Simulation summary

* BiAsO$_{3}$ (P2$_{1}$/c, No. 14): optB86b-vdW calculated density 7.32 g/cc, energy above the convex hull of competing phases -61 meV per atom